Calculated properties

According to r²SCAN, an O atom (bonded to 1 In, 1 Ga and 1 Zn; 3.91 Å from the defect) at interstitial H (charge -1; as H on metal; nearest metals In at 1.9 Å, Zn at 2.1 Å, Ga at 2.1 Å, Zn at 2.3 Å and In at 3.1 Å) in InGaZnO4 in the amorphous phase (remark: such values missed their lab check; a learned potential made the glass; usually not the lowest form at this charge) has a ¹⁷O C_Q of 5.80 MHz and a quadrupolar asymmetry of 0.59.